Q: What does HSE06 on r2SCAN geometries give for a metal with a share of the trapped electrons at an O vacancy holding one H (charge -1; with two electrons trapped on metals) in amorphous 1:1:4 indium-gallium-zinc oxide (remark: such values missed their lab check, which had only other elements; a learned potential made the glass; most sites may ionize in a larger cell; some sites include a lasting rearrangement of the glass; most sites are probably less stable than at charge +1)?
A: The mean abs(C_Q) of ¹¹⁵In over 8 sites where the atom is In is 288 MHz, the ¹¹⁵In nuclear quadrupole coupling constant C_Q (absolute value, minimum over 8 indium sites) is 138 MHz, the largest absolute ¹¹⁵In quadrupole coupling constant C_Q among 8 sites where the atom is In is 479 MHz and the site-to-site variation in the absolute ¹¹⁵In quadrupole coupling constant C_Q (1σ, 8 indium sites) is 114 MHz.

Task: estimate the LAK on r2SCAN geometries result for the nearest metal to an H on metal at interstitial H (charge -1) in a-InGaZnO4 at a low density of 5.53 g/cm³ (remark: such values missed their lab check, which had only other elements; a learned potential made the glass; some sites include a lasting rearrangement of the glass; most sites probably have a lower form).
Answer: mean abs(C_Q) of ¹¹⁵In over 9 sites where the atom is In 227 MHz, ¹¹⁵In nuclear quadrupole coupling constant C_Q (absolute value, minimum over 9 indium sites) 106 MHz, largest absolute ¹¹⁵In quadrupole coupling constant C_Q among 9 sites where the atom is In 501 MHz, site-to-site variation in the absolute ¹¹⁵In quadrupole coupling constant C_Q (1σ, 9 indium sites) 155 MHz, size of the quadrupole coupling C_Q of ¹¹⁵In (mean over the 5 sites where it's bonded to 4 O and 1 H) 289 MHz and size of the quadrupole coupling C_Q of ¹¹⁵In (mean over the 4 sites where it's bonded to 5 O and 1 H) 150 MHz